First-principles data

Task: estimate the r2SCAN+rVV10 result for CsSnIO6 [P312].
Answer: net spin moment 0.00 μB/atom